Calculated properties

## orthorhombic SrCuO2
PBE results
cell volume per atom: 15 Å3/atom

## orthorhombic muriate of potash [Immm], neutral K vacancy defect, (110)-oriented, in-plane biaxial strain of -1%, supercell size 32 atoms
r2SCAN results
net spin magnetization integrated over the cell: 0.955 μB
maximum local spin moment: 0.117 μB

## tetragonal Ba4HfZrSn2O12 [I4/mmm]
PBE results
ρ_calc: 6.981 g/cm3
mean distance to the closest neighbouring atom: 2.266 angstrom
unit cell dimension a: 5.960 angstrom
c: 16.72 angstrom
average bond length from Zr to its 6 closest atoms: 2.114 angstrom
average bond length from Hf to its 6 closest atoms: 2.095 angstrom

## trigonal Fe2VN3 [P3m1]
PBEsol results
remark: doubtful
E_form: -0.5 eV per atom

## rhombohedral Mg2HgZn2Te5 [R3m]
PBEsol+D3(BJ) results
cell volume per atom: 31 Å3/atom

## (010)-oriented orthorhombic nickel trialuminide surface [Pnma], 7.3 Å thin film
optB88-vdW results
remark: doubtful: it includes the strain energy of another functional's geometry
surface energy per unit area: 1.7 J/m²

## zincblende gallium(III) arsenide [F-43m]
PBEsol+D3 results
aggregate compressional wave velocity VP: 4.952 km s⁻¹
polycrystalline transverse sound velocity: 2.811 km s⁻¹
elastic Debye temperature θD: 328.9 K
measured: longitudinal speed of sound 5.24 km/s, transverse speed of sound 3.35 km/s (single crystal, 300 K, piezoelectrically active shear mode), Debye temperature 344 K (zincblende, 300 K)

## cubic Ta4CP3 [Pm-3m]
r2SCAN results
remark: doubtful: it includes the strain energy of another functional's geometry
mixing enthalpy with respect to Fm-3m TaC and Fm-3m TaP: 237.6 meV atom⁻¹

## HfZrVSe6, nanosheet
LDA results
remark: doubtful: it includes the strain energy of another functional's geometry
E_form: -1.0 eV per atom

## monoclinic Si5C4Ge [Cm], Bi incorporated on the Si sublattice (site 2 of 5), 1 out of 15
PBE+D3 results
remark: doubtful: it includes the strain energy of another functional's geometry
substitutional energy: 4.6 eV

## rhombohedral Sb2Se2Te [R3m]
HSE06 results
theoretical band gap: 0.6 eV

## rhombohedral zinc silicon nitride [R3m], neutral interstitial O atom, 28-atom supercell, elemental reference states
r2SCAN results
remark: doubtful: it includes the strain energy of another functional's geometry
formation energy: 0.2 eV

## monoclinic InGaAl4N6 [Cm], neutral interstitial H atom, 36-atom supercell, elemental reference states
PBEsol results
formation energy: 2.2 eV

## (001)-oriented scheelite-type hafnium germanate surface, 5.2 Å thin film
PBEsol results
ionization potential (IP): 7.4 eV

## rhombohedral BaCP2 [R-3m]
MACE-MPA-0 (machine-learned potential) results
E_form: 0.0 eV per atom

## hexagonal NbWS4 [P-6m2], neutral S vacancy defect (next to 3 W), 24-atom supercell, elemental reference states
PBE+D3(BJ) results
formation energy: 3.8 eV

## orthorhombic diarsenic trisulfide [Pnma]
LDA results
remark: doubtful: it includes the strain energy of another functional's geometry
E_form: -0.2 eV per atom
measured: As2S3 (orpiment, P21/c): formation enthalpy -88.7 kJ/mol (single crystal, 298 K)

## (010)-oriented orthorhombic Mg3Se2S surface [Cmc21], 3.6 Å thin film
HSE06@PBE results
ionization potential (IP): 6.9 eV

## (11-20)-oriented hexagonal titanium monoarsenide surface [P63/mmc], 5.5 Å thin film
PBE results
vacuum work function: 4.3 eV

## rhombohedral Hf3Si3N8 [R3], neutral interstitial H atom, 28-atom supercell, elemental reference states
PBE results
remark: doubtful: it includes the strain energy of another functional's geometry
formation energy: 1.5 eV

## (111)-oriented bcc indium metal surface, 4.3 Å thin film
CHGNet 0.3.0 (machine-learned potential) results
remark: doubtful
surface energy per unit area: 0.2 J/m²
measured: In (I4/mmm): mean surface energy 0.63 J/m² (generally measured just below the melting point)

## (101)-oriented tetragonal yttrium oxide chloride surface [P4/nmm], 13.2 Å thin film
LDA results
surface energy per unit area: 1.2 J/m²

## ZnGeN2 [P3m1], Fe substituting for Ge, 1 in 9
r2SCAN+rVV10 results
remark: doubtful: the moment doesn't fit the electron count, so bands are partly filled on this k-mesh
net spin magnetization integrated over the cell: 4.26 μB
maximum local spin moment: 3.351 μB

## SnGeBi4Te8 [Cm], sheet, 1 layer
rev-vdW-DF2 results
theoretical minimum vertical band gap: 0.491 eV